Calculated properties

a-InZnO (In:Zn = 2:1), O atom (bonded to 4 In; 3.06 Å from the defect) at an O vacancy holding two H (charge 0; as two H on metals; the missing O was bonded to 3 In and 1 Zn; nearest metals In at 2.0 Å, In at 2.1 Å, In at 2.4 Å, Zn at 2.7 Å and In at 3.3 Å) by r2SCAN (remark: such values missed their lab check; a learned potential made the glass; the sign means little, as η is near 1) → ¹⁷O quadrupole coupling constant (C_Q) -1.00 MHz, EFG tensor asymmetry 0.95
gas-phase protolysis Ru(MeCp)2 + HCOOH → Ru(HCOO)(MeCp) + MeCpH, MeCpH: 1-methylcyclopentadiene by transition-state theory with Eckart tunneling on ωB97M-V//ωB97X-D3(BJ) (remark: this method missed its lab check on rates) → high-pressure-limit log₁₀(reaction efficiency per collision) at 100 °C -29.8, high-pressure-limit log₁₀(reaction efficiency per collision) at 200 °C -24.5, high-pressure-limit log₁₀(reaction efficiency per collision) at 300 °C -21.0, high-pressure-limit log₁₀(reaction efficiency per collision) at 400 °C -18.5
ferroelectric o-phase (Pca21) Hf$_{0.5}$Zr$_{0.5}$O$_{2}$ (001) layer between two grounded Mo (110) contacts, 8 cation planes thick, ordered alloy, bcc Mo strained to fit the film, single domain, polarization counted from cubic fluorite, with Sn in place of all the outermost cations at its top interface, polarized toward the top interface by RPBE on r2SCAN+rVV10 geometries (remark: the same calculation in HSE06 missed its lab check; an interface reacted) → Φ$_{n}$ (P pointing away from the interface) 1.43 eV, electron barrier height for polarization directed toward the interface 1.58 eV, Φ$_{p}$ (P pointing away from the interface) 2.74 eV, Φ$_{p}$ (P pointing toward the interface) 2.60 eV
the reaction SiHCl3* → SiCl3* + H* on Si-terminated tetragonal WSi2(112) precovered with 9.6 CO per nm², 1.24 nm² cell by rev-vdW-DF2 (remark: the layer has a lower arrangement that the search missed; the barrier may be far too high, as the path may not begin at the reactant's lowest pose; the saddle has no imaginary mode on a rigid slab; a structure isn't fully relaxed; the surface itself rearranges; counts from the reactant's rearranged layer; the top may be too high, as its layer is in a higher form than the reactant's; the search may have missed a lower arrangement of the layer; may include a further rebuilding of the surface; the layer is metastable; the saddle is mainly another motion than the bond's breaking) → Si–H distance in the transition state, breaking bond 2.68 Å, net adsorbate charge at the transition state from Bader analysis -0.58 e, ZPE correction to E$_{a}$,fwd -0.04 eV
amorphous SiO$_{2}$ bearing 2.1 trimethylsiloxy (OSiMe3) groups and 2.1 OH per nm², O atom (in O2; bonded to O, and to Si of the surface) of reacted O2 (turned into CH3O2 (with CH3 from the slab, on Si)), adsorbed at a surface density of 0.69 × 10¹⁴ per cm² by PBEsol ΔSCF on r2SCAN+rVV10 geometries (remark: its lab check passed, but had no case like this; one small patch, and a learned potential made the glass; the surface is metastable, as it has a lower form; other products may be lower) → O 1s BE (vs. E$_{vac}$ of the adsorbate-free surface, one-point calibration to experiment) 537.66 eV, O 1s binding energy shift relative to the substrate peak 0.12 eV
reconstructed clean monoclinic HfO$_{2}$(001) in which each replaced O then gave way to 2 F, at 8.5 per nm², recoil ejection of F from the surface, F recoil perpendicular to and away from the surface, site 2.54 Å below the outermost atom, 3 F–Hf surface bonds, cell area 1.06 nm², 0 K by RPBE on r2SCAN geometries (remark: not checked against measurements) → energy cost of removing a neutral fluorine atom with all atomic positions fixed 6.71 eV
beta-CSi, point defect Sc$_{Si}$, μ$_{tot}$(q = +1) = 0 μB, μ$_{tot}$(q = 0) = 1 μB by DD-r2SCAN (remark: the spin is unsure; may be a broken-symmetry spin state; such values missed their lab check) → 1D effective phonon energy ħΩ, charge +1, +1/0 CCD 46 meV, relaxation energy in charge state 0, from the equilibrium geometry of charge state +1 0.46 eV, Huang–Rhys factor in charge state 0, starting from the geometry of charge state +1 8.5, 1D effective phonon energy ħΩ, charge 0, +1/0 CCD 49 meV, FWHM at 0 K of the luminescence from electron capture by a centre of charge +1 0.35 eV
α-Ga$_{2}$O$_{3}$, point defect Cl$_{O}$, 1×10²⁰ cm⁻³ of defects in the +1 charge state, neglecting phonon-carrier scattering by HSE06 (partly with r2SCAN force constants) + T-matrix and Boltzmann transport (remark: the same calculation in r2SCAN missed its lab check on dopants that give free carriers; the defect's scattering is probably a little low) → average rate of phonon scattering by defects at 1.5 THz 1.3 ns⁻¹, average rate of phonon scattering by defects at 2 THz 4.7 ns⁻¹, average rate of phonon scattering by defects at 3 THz 72 ns⁻¹, average rate of phonon scattering by defects at 4 THz 85 ns⁻¹, average rate of phonon scattering by defects at 6 THz 77 ns⁻¹, average rate of phonon scattering by defects at 8 THz 110 ns⁻¹